Simulation summary

Calculations on a (100)-oriented AgCuHgSiS₄ surface (space group I4̄) (8.3 Å thick film) with HSEsol yield a computed minimum direct band gap of 0.674 eV.

With TASK, we obtain for YInSe₃ (space group R3c) a computed minimum direct band gap of 2.034 eV.

With r²SCAN, we obtain for Pd3AuBi2Sb6 (space group R-3) a DOS within ~0.4 eV of E_F of 0.370 states/eV per atom.

Calculations on P on the As site (P_As) (next to 4 Ga) in InGaAsSb (space group P4̄m2) (substituted fraction x = 1/8) with HSE06 (remark: doubtful: it includes the strain energy of another functional's geometry) yield a substitutional energy of 0.19 eV.

With r²SCAN, we obtain for a neutral missing In atom (V_In) in Nb₂Ru₃In (space group P4/mmm) (supercell size: 24 atoms) a DOS within ~0.4 eV of E_F of 0.712 states/eV per atom.

Calculations on Sc2PdAu (space group P4/mmm) with HISS (remark: doubtful) yield a DOS within ~0.2 eV of E_F of 0.476 states/eV per atom.

With PBEsol, we obtain for the (11-20) surface of NbAu2 (space group P6/mmm) (6.9 Å film) a surface energy γ of 2.03 J/m^2.

Calculations on Zr₅CN₄ (space group Immm) with r²SCAN yield a lattice constant a of 3.262 angstrom, a lattice constant b of 4.609 angstrom, a c lattice constant of 16.31 angstrom, a mass density of 7.099 g cm⁻³, an average nearest-neighbour interatomic distance of 2.295 angstrom and a minimum nearest-neighbour distance of 2.291 angstrom.